crystal	case	functional	remark	ΔE_diss(0 K) [eV]
the gas-phase dissociation Si(SiCl3)Cl2 → Si(SiCl3)Cl + Cl	-	CCSD(T)//ωB97X-D3(BJ)	not checked against measurements	3.38
gas-phase dissociation MoOCl(OiPr) → MoCl(OiPr) + O	-	ωB97M-V//ωB97X-D3(BJ)	not checked against measurements	6.63
removal of one oxygen atom from an isolated RuO(OH)2 molecule to leave Ru(OH)2	-	CCSD(T)//ωB97X-D3(BJ)	not checked against measurements; some of this molecule's thresholds have a large triples correction; a ground state's spin is unsure	4.71
removal of one bromine atom from an isolated LaBr2(NH2) molecule to leave LaBr(NH2)	-	ωB97M-V//ωB97X-D3(BJ)	not checked against measurements	4.78
gas-phase dissociation Ni(allyl)2 → Ni(allyl) + allyl	-	ωB97M-V//ωB97X-D3(BJ)	not checked against measurements	3.26
removal of one oxygen atom from an isolated SOCl molecule to leave SCl	-	PBE0-D3(BJ)//ωB97X-D3(BJ)	not checked against measurements	4.80
removal of one hydrogen atom from an isolated SiHFCl2 molecule to leave SiFCl2	-	ωB97M-V//ωB97X-D3(BJ)	not checked against measurements	4.04
removal of one chlorine atom from an isolated MoCl5(NH2) molecule to leave MoCl4(NH2)	-	B2GP-PLYP-D3(BJ)//ωB97X-D3(BJ)	not checked against measurements	1.46
gas-phase dissociation Se(tBu)Cl → Se(tBu) + Cl	-	PBE0-D3(BJ)//ωB97X-D3(BJ)	not checked against measurements	2.79
gas-phase dissociation BCl3(thf) → BCl2(thf) + Cl	thf: tetrahydrofuran	B2GP-PLYP-D3(BJ)//ωB97X-D3(BJ)	not checked against measurements	4.95
gas-phase dissociation Sn(tBu)(NMe2) → Sn(tBu) + NMe2	-	B2GP-PLYP-D3(BJ)//ωB97X-D3(BJ)	not checked against measurements	2.72
gas-phase dissociation MeSH → SMe + H	parent molecule: methanethiol	r2SCAN-D4//ωB97X-D3(BJ)	not checked against measurements	3.54
gas-phase dissociation B(SiMe3)Cl2 → BCl2 + SiMe3	-	B2GP-PLYP-D3(BJ)//ωB97X-D3(BJ)	not checked against measurements	3.80
removal of one hydrogen atom from an isolated MgH2 molecule to leave MgH	-	PBE0-D3(BJ)//ωB97X-D3(BJ)	not checked against measurements	2.79
gas-phase dissociation GaMe2(NHtBu) → GaMe(NHtBu) + CH3	-	PBE0-D3(BJ)//ωB97X-D3(BJ)	not checked against measurements	3.13
gas-phase dissociation AlMe2(AsH3) → AlMe(AsH3) + CH3	-	PBE0-D3(BJ)//ωB97X-D3(BJ)	not checked against measurements	2.21